First-principles data

compound; symmetry; case; theory; remark; volume per atom [Å^3/atom]
NaSbTi₂O₆; C2/m; -; MACE-MPA-0 (machine-learned potential); -; 15.5
PbGeSTe; Cm; -; SevenNet-0 (machine-learned potential); doubtful: it relaxed to a cell whose proportions differ from the given one's by over 8%; 29.9
NaSnP; R3m; -; r2SCAN meta-GGA; -; 25.9
Sc2PbSnO6; R3; +1% biaxial strain in the (0001) plane; r2SCAN meta-GGA; -; 13.2
BaMg₆Al₂; P4/mmm; -; r2SCAN meta-GGA; -; 25.0
Ba₃Y; P6̄m2; -; r2SCAN meta-GGA; -; 52.0
CuAg; P4/nmm; -; r2SCAN meta-GGA; -; 14.4
ordered Mg₃In₀.₅Al₀.₅; P4/mmm; -; r2SCAN meta-GGA; -; 21.5
Sr₂AlVO₆; Fm3̄m; -; HSE06 hybrid DFT; -; 10.9
Ti₃S₅O; P31m; -; rVV10; -; 18.9
MgCdSi₂P₄; I4̄; -; PET-OMat-S (machine-learned potential); -; 21.4
Cu₃AgIn; Cm; under 20 GPa pressure; r2SCAN+D3(BJ)-ATM; -; 12.8